First-principles data

Task: estimate the PET-OMat-S (machine-learned potential) result for a neutral Sn-on-Ir antisite in Sr3Ir4Sn4 (I-42m) (33-atom cell, from the pure elements).
Answer: defect formation energy 1.43 eV